Calculated properties

compound	case	theory	remark	electron-impact ionization rate constant (Maxwellian EEDF, T$_{e}$ = 2 eV) [m³/s]	electron-impact ionization rate constant (Maxwellian EEDF, T$_{e}$ = 3 eV) [m³/s]	electron-impact ionization rate constant (Maxwellian EEDF, T$_{e}$ = 5 eV) [m³/s]	electron-impact ionization rate constant (Maxwellian EEDF, T$_{e}$ = 10 eV) [m³/s]
gaseous InMe(PH3)	name: methyl(phosphine)indium	binary-encounter-Bethe (BEB) theory on G0W0 levels//ωB97X-D3(BJ)	not checked against measurements	1.2e-15	6.2e-15	2.9e-14	1.2e-13
gaseous InHI2	name: hydridodiiodoindium	binary-encounter-Bethe (BEB) theory on G0W0 levels//ωB97X-D3(BJ)	not checked against measurements	8.4e-16	6e-15	3.3e-14	1.4e-13
gaseous Fe(CO)3(py)	name: tricarbonyl(pyridine)iron	binary-encounter-Bethe (BEB) theory on G0W0 levels//ωB97X-D3(BJ)	not checked against measurements	1.3e-15	6.9e-15	3.6e-14	1.8e-13
gaseous FeBr(CO)2	name: bromodicarbonyliron	binary-encounter-Bethe (BEB) theory on G0W0 levels//ωB97X-D3(BJ)	not checked against measurements; a ground state's spin is unsure	5.8e-16	3.9e-15	2.1e-14	9.9e-14
gaseous Al(MeCp)Me2	name: dimethyl(methylcyclopentadienyl)aluminium	binary-encounter-Bethe (BEB) theory on G0W0 levels//ωB97X-D3(BJ)	not checked against measurements	9.2e-16	6.4e-15	3.8e-14	1.8e-13
gaseous CoMe	name: methylcobalt	binary-encounter-Bethe (BEB) theory on G0W0 levels//ωB97X-D3(BJ)	not checked against measurements	5.1e-16	2.9e-15	1.4e-14	6.2e-14
gaseous YCl2(SMe)	name: dichloro(methanethiolato)yttrium	binary-encounter-Bethe (BEB) theory on G0W0 levels//ωB97X-D3(BJ)	not checked against measurements	6.1e-16	4.9e-15	3e-14	1.5e-13
gaseous IrMe	name: methyliridium	binary-encounter-Bethe (BEB) theory on G0W0 levels//ωB97X-D3(BJ)	not checked against measurements	7.8e-16	4.7e-15	2.4e-14	9.7e-14
gaseous SbEt2	name: diethylantimony	binary-encounter-Bethe (BEB) theory on G0W0 levels//ωB97X-D3(BJ)	not checked against measurements	1e-15	6e-15	3.2e-14	1.4e-13
gaseous SiF4(py)	name: tetrafluoro(pyridine)silicon	binary-encounter-Bethe (BEB) theory on G0W0 levels//ωB97X-D3(BJ)	not checked against measurements	1.7e-16	1.8e-15	1.5e-14	9.9e-14
gaseous InMe2Br	name: bromodimethylindium	binary-encounter-Bethe (BEB) theory on G0W0 levels//ωB97X-D3(BJ)	not checked against measurements	5.5e-16	4.2e-15	2.5e-14	1.2e-13
gaseous La(NH2)(OiPr)2	name: amidodiisopropoxolanthanum	binary-encounter-Bethe (BEB) theory on G0W0 levels//ωB97X-D3(BJ)	not checked against measurements	1e-15	7.4e-15	4.5e-14	2.2e-13